Formula, Space group, Functional, Result
Y3O3Se, R-3, r²SCAN, V_zz(Se) 3.39 ×10²¹ V/m²; asymmetry parameter of the electric field gradient at Se 0.00
La2Na2PaSe6, C2/m, r2SCAN+rVV10, V_zz(Na) -0.156 ×10²¹ V/m²; asymmetry parameter of the electric field gradient at Na 0.51; absolute value of eQV_zz/h at the sodium nucleus 0.392 MHz; highest nuclear quadrupole resonance frequency of sodium 0.204 MHz; V_zz(La) 5.64 ×10²¹ V/m²; asymmetry parameter of the electric field gradient at La 0.14
ordered AgGe0.5Si0.5Se2, Pmn21, r2SCAN+rVV10, V_zz(Ag) 4.08 ×10²¹ V/m²; asymmetry parameter of the electric field gradient at Ag 0.87; V_zz(Ge) -7.15 ×10²¹ V/m²; asymmetry parameter of the electric field gradient at Ge 0.37; absolute value of eQV_zz/h at the germanium nucleus 33.9 MHz; highest nuclear quadrupole resonance frequency of germanium 5.58 MHz
TaFeP, Pnma, r²SCAN, V_zz(P) 1.28 ×10²¹ V/m²; asymmetry parameter of the electric field gradient at P 0.71